Calculated properties

Formula & Symmetry & Theory & Remark & Computed E$_{g}$ [eV] & experiment \\
\hline
ZnPt$_{12}$O$_{16}$ & Fm-3, No. 202 & HSE06 & - & 0.00 & - \\
Na$_{2}$TbAcSe$_{4}$ & P2/m, No. 10 & HSE06 & 4f levels left out & 2.81 & - \\
C$_{2}$H$_{5}$N$_{4}$O$_{3}$PZn & C2/c, No. 15 & HSE06 & - & 5.76 & - \\
NaLaBr4 & P2/c & HSE06 & - & 5.05 & - \\
Sb$_{2}$S$_{3}$ & P2$_{1}$/c, No. 14 & HSE06 & - & 2.22 & Sb2S3 (Pnma): band gap 1.78 eV (direct) \\
Li$_{5}$Co$_{3}$O$_{8}$ & P1, No. 1 & HSE06 & - & 2.49 & - \\
CsRbAt$_{2}$O$_{6}$ & Pm, No. 6 & HSE06 & - & 2.80 & - \\
La$_{5}$Ag$_{2}$In & I4/mcm, No. 140 & r2SCAN & - & 0.00 & - \\
Sr2Au4Zn3Ga & P-4m2 & r2SCAN & - & 0.00 & - \\
K$_{2}$PbO$_{3}$ & Pnma, No. 62 & HSE06 & - & 2.74 & - \\
SrBe$_{3}$O$_{4}$ & P-62c, No. 190 & GW (G₀W₀@r2SCAN) & - & 6.77 & - \\
Y4PSe2 & R-3m & r2SCAN+rVV10 & - & 0.00 & - \\
Cu5Au4Ga & P-1 & r2SCAN & - & 0.00 & - \\
Rb$_{3}$LiNp$_{3}$Se$_{8}$ & R-3m, No. 166 & r2SCAN+rVV10 & - & 0.96 & - \\
Ti6TaIn & R-3m & r2SCAN & - & 0.00 & - \\
CoMnPa$_{2}$O$_{8}$ & I-4, No. 82 & HSE06 & - & 2.25 & - \\
TlNpSn2Cl8 & P-1 & HSE06 & - & 3.27 & - \\
K$_{2}$Sb$_{2}$(SO$_{4}$)F$_{6}$ & P2$_{1}$/c, No. 14 & HSE06 & - & 5.82 & - \\
Sr2ScAlO5 & Ima2 & HSE06 & - & 4.91 & - \\
BaCe$_{2}$ZnN$_{4}$ & Cmcm, No. 63 & HSE06 & - & 2.19 & - \\
Sr$_{2}$Ag$_{2}$TeSeF$_{2}$ & P4mm, No. 99 & HSE06 & - & 1.93 & - \\
C$_{15}$H$_{7}$N$_{3}$S$_{2}$ & P2$_{1}$/m, No. 11 & HSE06 & - & 2.44 & - \\
C2H6Br3InSe & Pnma & HSE06 & - & 4.27 & - \\
Li$_{4}$PmDy$_{3}$Se$_{8}$ & R-3m, No. 166 & HSE06 & 4f levels left out & 2.28 & - \\
C6H6As2Cl4N2 & P-1 & HSE06 & - & 3.78 & - \\
C$_{8}$H$_{20}$AlN$_{3}$ & P-1, No. 2 & HSE06 & - & 5.51 & - \\
La$_{8}$SiAs$_{3}$Te$_{4}$ & R-3m, No. 166 & r2SCAN+rVV10 & - & 0.00 & - \\
C$_{12}$H$_{16}$BN$_{6}$NaS$_{3}$ & P-1, No. 2 & HSE06 & - & 4.21 & - \\
BiCl3 & Pnma & HSE06 & - & 4.29 & - \\
Sr$_{2}$ZnRhO$_{6}$ & I4/m, No. 87 & HSE06 & - & 1.27 & - \\
CoMoTeO$_{6}$ & P2$_{1}$2$_{1}$2, No. 18 & HSE06 & - & 3.48 & - \\
AcFeHfO5 & C2/c & HSE06 & - & 4.43 & - \\